DFT results

## Al5Zn2 in C2/m, ε_biax = +1.5% in the (001) plane
DFT (r2SCAN) results
volume: 15.9 Å³ per atom

## ClGa2P in P3m1
rev-vdW-DF2 results
volume: 26.9 Å³ per atom